LDA on rescaled PBEsol geometries run on Ir (Fm-3m), step along [011] on the (100) surface, unreconstructed, one layer high, from the vicinal (7 -1 1) surface with terraces 9.5 Å wide (remark: such dipoles came out smaller than the few measured ones) finished: dipole moment per step-edge period μ_step (positive for a work function decrease) = 0.078 D